First-principles data

Calculations on H-decorated O vacancy near the interface of amorphous SiO2 on amorphous InGaZnO4 (interface model 2) (in the amorphous SiO2, 5.7 Å away from interface 2) with HISS (remark: one site in one model; the passivant doesn't stay bonded at the defect; its depth differs with its charge; not checked against measurements) yield a passivation energy with respect to molecular H2 for EF at midgap of amorphous InGaZnO4 (exothermic < 0) of -1.33 eV.